formula & symmetry & theory & remark & result \\
\hline
manganese ruthenium oxide MnRuO4 & I41md, tetragonal & r2SCAN+U & the magnetic order is undecided & largest atomic moment 2.69 μB; magnetisation 0.00 T \\
zinc indium molybdenum oxide ZnInMoO4 & Imma, orthorhombic & r2SCAN+U & - & largest atomic moment 1.75 μB; magnetisation 0.00 T; lead of parallel spins over the best other order -88 meV per magnetic atom \\
iron germanide Fe7Ge & C2/m, monoclinic & r2SCAN+rVV10 & - & largest atomic moment 2.72 μB; magnetisation 2.22 T; size of the spin polarisation at Fermi level 17 %; lead of parallel spins over the best other order 156 meV per magnetic atom \\
yttrium gold ruthenium oxide YAuRu2O6 & Cm, monoclinic & r2SCAN & the magnetic order is undecided & largest atomic moment 1.33 μB; magnetisation 0.07 T; size of the spin polarisation at Fermi level 17 %; lead of parallel spins over the best other order -3 meV per magnetic atom \\